Calculated properties

cubic BN (F4̄3m), Be_B-C_N complex, charge 0
functional: r2SCAN
remark: such values missed their lab check
N 1s binding-energy shift from the defect-free crystal in the initial-state approximation (average of 3 atoms 2.0 Å from the defect center): -0.67 eV
N 1s binding-energy shift from the defect-free crystal in the initial-state approximation (average of 3 atoms 3.2 Å from the defect center): 0.39 eV